Calculated properties

surface reaction SiH4_ads → SiH3_ads + H_ads on Rh(211) with 5.6 × 10¹⁴ cm⁻² of preadsorbed Cl, surface cell area 1.07 nm² / harmonic transition-state theory on rev-vdW-DF2 (remark: this method missed its lab check on clean surfaces' barriers; any barrier to entering the layer is left out; no saddle, as the path falls straight to the products) / log10 of the reaction probability per collision from the gas (300 °C, if the layer doesn't block it): -0.9
step HCOOH* → HCO* + OH* on the (10-15) surface of ruthenium precovered with 1.8 PhEt per nm², 1.69 nm² cell, PhEt: ethylbenzene / harmonic transition-state theory on r2SCAN+rVV10//rev-vdW-DF2 (remark: the same calculation in rev-vdW-DF2 missed its lab check on clean surfaces' barriers; any barrier to entering the layer is left out) / log10 of the reaction probability per collision from the gas (300 °C, if the layer doesn't block it): 0.0
Mo(acac)3(ads) → Mo(CH3C(O)CC(CH3)O)(acac)2(ads) + H(ads) on CH3-precovered Mo(110) (4.6 CH3/nm²), 1.75 nm² cell, acac: acetylacetonate / harmonic transition-state theory on rev-vdW-DF2 (remark: this method missed its lab check on clean surfaces' barriers; any barrier to entering the layer is left out; may be too fast, as any rise to the separated fragments isn't counted) / log10 of the reaction probability per collision from the gas (300 °C, if the layer doesn't block it): 0.0
dissociation of adsorbed SiHCl3 into adsorbed SiHCl2 and Cl on the F-covered, Si-terminated TaSi2(10-12) surface (15.7 F nm⁻²), surface cell area 1.53 nm² / harmonic transition-state theory on RPBE//rev-vdW-DF2 (remark: the layer has a lower arrangement that the search missed; the surface itself rearranges; counts from the reactant's rearranged layer; the top may be too high, as its layer is in a higher form than the reactant's; the search may have missed a lower arrangement of the layer; may include a further rebuilding of the surface; further bonds break past the saddle) / log10 of the reaction probability per collision from the gas (300 °C, if the layer doesn't block it): -36.1